Computed values

1. Al6N5As (Cm): PET-OMat-S (machine-learned potential) ΔEf -1.06 eV atom⁻¹
2. Fe1 Ru1 (R-3m): GGA-PBEsol (remark: not the ground state) ΔEf 0.18 eV atom⁻¹
3. Nb1 Rb2 S6 Ta1 (Fm-3m): revPBE (remark: doubtful: it includes the strain energy of another functional's geometry) ΔEf -0.90 eV atom⁻¹
4. Pb4 Se1 Te3 (P3m1): GGA-PBE ΔEf -0.35 eV atom⁻¹
5. CsCl-type HgMn: r²SCAN ΔEf 0.03 eV atom⁻¹; vs experimental value: formation enthalpy = -1 kcal/mol
6. H2 Li2 O1 Se1 (Pm): GGA-PBEsol (remark: doubtful: it includes the strain energy of another functional's geometry) ΔEf -1.02 eV atom⁻¹
7. C1 Ge1 Si2 (Pmn21): MACE-MPA-0 (machine-learned potential) (remark: doubtful: it relaxed to a cell whose proportions differ from the given one's by over 8%) ΔEf 0.17 eV atom⁻¹
8. Hf2 K1 O6 Sc1 (Pmm2): r²SCAN (remark: doubtful) ΔEf -3.42 eV atom⁻¹
9. Ag1 Bi1 Se1 Te1 (R3m): PET-OMat-S+D3(BJ) (machine-learned potential) ΔEf -0.21 eV atom⁻¹
10. B1 Ga1 N1 P1 (P3m1): DFT-LDA (remark: doubtful: it includes the strain energy of another functional's geometry) ΔEf -0.47 eV atom⁻¹
11. Ge2 Sb2 Se2 Te3 (Cm): GGA-PBEsol ΔEf -0.11 eV atom⁻¹
12. Ba1 Nb2 Ni2 O9 (Cmc21): PBE+U ΔEf -2.26 eV atom⁻¹
13. La3 Rh2 (R-3): GGA-PBEsol ΔEf -0.60 eV atom⁻¹
14. Al3 B5 N8 (Pmm2): LAK (remark: doubtful: it includes the strain energy of another functional's geometry) ΔEf -1.02 eV atom⁻¹
15. PbBi2Te4 (I-4m2): PET-OMat-S (machine-learned potential) ΔEf -0.16 eV atom⁻¹; vs experimental value: PbBi2Te4 (R-3m): formation enthalpy = -168.5 kJ/mol (298 K)
16. Al1 C3 Si1 Ta5 (R3m): AM05 (remark: doubtful: it includes the strain energy of another functional's geometry) ΔEf -0.60 eV atom⁻¹
17. F3 P3 Pt1 Ta2 (Cm): r2SCAN+rVV10 ΔEf -1.33 eV atom⁻¹
18. YB6 (Pm-3m): rSCAN ΔEf -0.47 eV atom⁻¹
19. C4 Hf1 Si3 (P-4m2): DFT-LDA (remark: doubtful: it includes the strain energy of another functional's geometry) ΔEf -0.12 eV atom⁻¹
20. Hf2 Zn1 (I4/mmm): MACE-MPA-0 (machine-learned potential) ΔEf -0.18 eV atom⁻¹
21. B6 Co19 Pr5 (P6/mmm): GGA-PBE ΔEf -0.23 eV atom⁻¹
22. YScAl2N4 (C2/m): r²SCAN ΔEf -1.61 eV atom⁻¹
23. Al3 Cu2 O8 Sc1 (R-3m): GGA-PBEsol ΔEf -2.40 eV atom⁻¹
24. Si2 W1 Zr1 (Pmmm): GGA-PBEsol ΔEf -0.22 eV atom⁻¹